First-principles data

hexagonal Ca₃RhIn₃Ge₂(101̄0) surface in P6̄2m, #189, 19.0 Å thick film | SOGGA | work function Φ: 3.1 eV
Ag5ZnIn in P4/mmm, neutral Zn vacancy, 28-atom cell, from the pure elements | HSE06 (remark: doubtful: it includes the strain energy of another functional's geometry) | formation enthalpy: 0.5 eV
hexagonal Au₃Ag₃Ga(101̄0) surface in P6₃/m, #176, 13.1 Å thick film | r²SCAN | work function Φ: 4.6 eV
tetragonal KAuC₂ in P4/mmm, #123, neutral Au vacancy (VAu), cell size N_atoms = 32 | rMS-RPBEl (remark: doubtful: the moment doesn't fit the electron count, so bands are partly filled on this k-mesh) | net μ_spin per cell: 0.653 Bohr magnetons | largest local spin magnetic moment μ_spin: 0.118 Bohr magnetons
trigonal CsKZn₂As₂ in P3̄m1, #164, neutral Cu interstitial (Cuᵢ), cell size N_atoms = 24 | r²SCAN | largest displacement of a host atom: 0.357 angstrom
MoO3-II in P21/m, Bi substituting for Mo, 1 in 8 | r²SCAN (remark: doubtful: it includes the strain energy of another functional's geometry) | ΔE_sub: 7.8 eV
monoclinic Pd₃Ni₅Ge₄ in Pm, #6 | r²SCAN | density of states within about 0.4 eV of the Fermi energy: 0.476 states/eV per atom
orthorhombic Ba₂Co₂SiGe in Imma, #74 | PBEsol | theoretical density: 5.393 g/cm³ | nearest-neighbor distance averaged over all atoms: 2.588 angstrom | cell length a: 5.577 angstrom | cell length b: 5.581 angstrom | unit-cell edge length c: 19.52 angstrom | average distance from Si to its 4 nearest neighbors: 2.243 angstrom
rhombohedral ordered PbS₀.₂Te₀.₈(112̄0) surface in R3̄m, #166, 9.0 Å thick film | PBEsol | VBM depth below vacuum: 4.8 eV
orthorhombic Ti₅Pd in Cmmm, #65 | HSE06 (remark: doubtful: it includes the strain energy of another functional's geometry) | formation energy: -0.2 eV per atom
tetragonal Sc₂TiPt₉ in P4/mmm, #123, neutral Pt vacancy (VPt) (site 3 of 4), cell size N_atoms = 24 | HSE06 | density of states within about 0.4 eV of the Fermi energy: 0.439 states/eV per atom
cubic Cs₂TcBr₆(110) surface in Fm3̄m, #225, 11.1 Å thick film | PBEsol | density of states within about 0.2 eV of the Fermi energy: 1.496 states/eV per atom
Sr2GeO4 in Fddd, (010) surface, 10.4 Å film | r²SCAN | surface energy σ: 1.1 J/m²
monoclinic Ta₂Sn₄Pt₂PSe₁₅ in Pm, #6, middle one of the dopant pairs | r²SCAN+rVV10 | density of states within about 0.4 eV of the Fermi energy: 0.263 states/eV per atom | pair interaction energy E_int (negative values indicate attraction): -0.250 eV
Sb2SeTe2 in P-1, sheet, 1 layer | LAK | electron affinity: 4.1 eV
trigonal Nb₂W₄C₃N₃ in P3m1, #156 | SevenNet-l3i5 (machine-learned potential) | shear modulus (VRH average): 109.8 GPa | Young's modulus E in the Hill approximation: 296.8 GPa | second-order elastic constant C11: 468.2 GPa | second-order elastic constant C12: 239.0 GPa | second-order elastic constant C13: 255.1 GPa | second-order elastic constant C33: 588.1 GPa